W2S3Se (R3m), F substituting for S (site 1 of 3), 1 in 12
functional: DFT-LDA
remark: doubtful
total spin moment ms of the cell: 0.001 Bohr magnetons
largest atomic spin magnetic moment: 0.000 Bohr magnetons